With DFT (LDA), we obtain for HfNbTi2O8 (No. 89) (remark: doubtful: it includes the strain energy of another functional's geometry) a formation energy of -3.4 eV per atom.
Calculations on InGaPAs (No. 156) with PET-OMAD-S+D3(BJ) (machine-learned potential) yield a formation energy of -0.2 eV per atom.